With HSE06, we obtain for As2 Cs2 O8 Ti1 in Pnma a computed minimum direct band gap of 5.80 eV. Calculations on Cs1 Sb1 Te2 in R-3m with HSE06 yield a computed minimum direct band gap of 1.67 eV and a computed fundamental gap including spin–orbit effects of 0.97 eV. With HSE06+D3, we obtain for orthorhombic silicon(IV) sulfide a computed minimum direct band gap of 4.24 eV, a mass per unit volume of 2.20 g/cm3 and a formation energy with respect to competing phases of 9 meV/atom. In the lab, it shows a density of 2020 kg/m³ (298 K). Calculations on Ba3 Bi2 O8 in R-3m with HSE06 yield a computed minimum direct band gap of 2.93 eV. With HSE06, we obtain for C2 Mg1 Na2 O6 in R-3 a computed minimum direct band gap of 6.70 eV. With HSE06, we obtain for germanium ditelluride in I-42d a computed minimum direct band gap of 1.59 eV and a computed fundamental gap including spin–orbit effects of 0.58 eV. In experiments on GeTe2 (phase not stated), the optical gap is 0.81 eV (film, annealed at 160 °C, partly crystallised, Tauc plot). With HSE06, we obtain for TbBiCl6 in C2 (remark: 4f levels left out) a computed minimum direct band gap of 5.11 eV. With HSE06, we obtain for Y2ZnS4 in Pnma a computed minimum direct band gap of 3.38 eV.